bixbyite In₂O₃, Mo-C pair (Mo_In–C_O), C1 geometry, q = +1 by PBEsol at r²SCAN's lattice → d(C–Mo) at the defect 1.798 Å